First-principles data

Formula; Symmetry; System; Theory; Remark; Result
InSb (indium monoantimonide); No. 216; Sb-site O at the (111) ISF, charge +1; HSE06 on r2SCAN geometries (VASP); "not checked against measurements; the reference site may not be converged; uncertain by about 0.005 eV from the potential step across the fault"; dopant segregation energy at the site closest to the fault plane, taken from the side of the polar fault with the lower dopant energy, negative values meaning segregation is favored -0.065 eV
amorphous 2:1:2 indium-gallium-zinc oxide; -; "O atom (bonded to 2 Ga and 2 Zn; to 1 In, 1 Ga and 2 Zn without the defect; 2.49 Å from the defect) at an O vacancy (charge 0; the missing O was bonded to 2 Ga and 1 Zn; nearest metals Ga at 1.3 Å, Zn at 1.9 Å, Ga at 2.7 Å, Zn at 2.8 Å and In at 3.4 Å)"; LAK on r2SCAN geometries; "such values missed their lab check; a learned potential made the glass; includes a lasting rearrangement of the glass"; nuclear quadrupole coupling constant C_Q of ¹⁷O 3.50 MHz
Si2N2O (disilicon dinitride oxide); No. 36; Al–P defect pair (Al_Si–P_Si), charge -1, spin 1/2, about C1 symmetry, nucleus: N with 1 P at 1.71 Å and 2 Si at 1.73 to 1.74 Å, 1.71 Å from the atom with the most spin; DD-PBE0 on HSE06 geometries; this charge is never the stable one; "¹⁴N isotropic hyperfine coupling constant 14.2 MHz; ¹⁴N anisotropic hyperfine constant b (A∥ = a + 2b) 1.42 MHz; CQ(¹⁴N) -3.11 MHz; Voronoi atomic spin population ρ 0.030 electrons"
S-substituted MgO(100) (8.5 O per nm² replaced, starting from the bare surface); -; reaction O(surface) + 1/2 S2(g) → S(surface) + 1/2 O2(g), 1.41 nm² cell; rev-vdW-DF2//r2SCAN+rVV10; "not checked against measurements; a rebuilt layer, which a real surface needn't reach"; mean reaction energy between zero coverage and this coverage 2.47 eV